Computed values

crystal	symmetry	system	functional	result
CaTa₂NbON₅	#144	-	HSE06	volume 12.1 Å³/atom
MnSiP₅	#2	-	r2SCAN	magnetic moment 0.00 μB/atom
3R-copper indium oxide	-	-	r²SCAN+U+rVV10	shear modulus 38 GPa; Young's modulus 104 GPa
ScMo(BO3)2	R-3	temperature: 300	Boltzmann equation in r²SCAN	mean width of the phonons, as a share of their frequency, at 300 K by the Boltzmann equation in r2SCAN 0.76 %; share of the lattice thermal conductivity that is tunnelling between modes at 300 K by the Boltzmann equation in r2SCAN 1.44 %